First-principles data

DFT (PBEsol) gives cubic LiRb2PF6 (Fm-3m) (remark: doubtful) a m_h* (harmonic average over directions) of 2.521 m0.
DFT (r2SCAN) predicts that tetragonal Li10SiP2Se12 (P4_2mc) (ε_[100] = +0.5%, uniaxial) (remark: doubtful) has a m_h* (harmonic average over directions) of 2.724 m0.
DFT (r2SCAN) gives orthorhombic Zn5MgS6 (C222) (ε_[001] = -3%, uniaxial) a m_h* (harmonic average over directions) of 0.487 m0, a median optical transition energy of 6.932 eV, a strain-induced change in total energy of 3.160 meV atom⁻¹ and an applied uniaxial stress (σ > 0 for tension) of -1.541 GPa.
DFT (r2SCAN) gives K2CaTiSe4 (P2/m) a m_h* (harmonic average over directions) of 0.395 m0.
DFT (r2SCAN) predicts that rhombohedral CuAlF6 (R-3) (remark: doubtful) has a m_h* (harmonic average over directions) of 5.303 m0.
DFT (r2SCAN) gives trigonal Cd6Cs3Rb3AsP5 (P31m) a m_h* (harmonic average over directions) of 0.121 m0.
TASK gives rhombohedral BiInRb2I6 (R3) a m_h* (harmonic average over directions) of 0.222 m0.
DFT (PBEsol) gives cubic PdRb2H6 (Fm-3m) (-1% (001) biaxial strain) (remark: doubtful) a m_h* (harmonic average over directions) of 3.086 m0.
r²SCAN+D3(BJ) predicts that triclinic C4H10N4S2 (P-1) (under 4 GPa) (remark: doubtful: the cell isn't fully relaxed) has a m_h* (harmonic average over directions) of 1.923 m0.
r²SCAN+D3(BJ) predicts that triclinic C6H12Te2 (P-1) has a m_h* (harmonic average over directions) of 1.857 m0.
rVV10 predicts that C3H20N4O10 (Fmm2) (at 2 GPa) (remark: doubtful) has a m_h* (harmonic average over directions) of 5.604 m0.
DFT (PBEsol) gives orthorhombic Ag2SiO3 (P2_12_12_1) (-0.75% (001) biaxial strain) a m_h* (harmonic average over directions) of 1.705 m0, a strain-induced change in total energy of 0.372 meV atom⁻¹ and an average in-plane stress (tensile positive) of -0.502 GPa.